We ran a mean-field microkinetic model on RPBE//rev-vdW-DF2 (worse than guessing on published processes) on thermal ALD of Mo5Si3 on Si-terminated Mo5Si3(110) from MoO2Br2, then SiH3CH3 (doses: 10 Pa for 2 s then 100 Pa for 10 s, with 5 s purges) (remark: this model missed its lab check; some by-products' volatility is assumed; saturation is unsure, as dense layers rebuild the surface; no growth of Mo5Si3, with solid C favoured; that may be false, as this functional puts deposition too far uphill) and found that its net Mo growth per cycle (100 °C) is 0.00 atoms/nm², its net Si growth per cycle (100 °C) is 0.00 atoms/nm², its net Mo growth per cycle (200 °C) is 0.00 atoms/nm², its net Si growth per cycle (200 °C) is 0.0089 atoms/nm², its net Mo growth per cycle (300 °C) is 0.00 atoms/nm² and its net Si growth per cycle (300 °C) is 0.00 atoms/nm².